Calculated properties

Task: estimate the vdW-DF3-opt2 result for Tb<sub>3</sub>ThC<sub>2</sub> [R-3m].
Answer: D<sub>calc</sub> 8.87 g cm⁻³ and density of states at the Fermi energy 1.21 per eV per atom

Q: What does r²SCAN give for the (011) surface of Mg3RhSn [Cmcm]?
A: The surface energy σ is 0.98 J/m^2.

Task: estimate the r²SCAN result for CoTi<sub>2</sub>S<sub>4</sub> [C2/m].
Answer: enthalpy of formation -1.34 eV atom⁻¹

Task: estimate the r2SCAN+rVV10 result for Sr<sub>4</sub>Bi<sub>3</sub> [I-43d].
Answer: lowest energy change on exchanging the positions of two dissimilar atoms 1.75 eV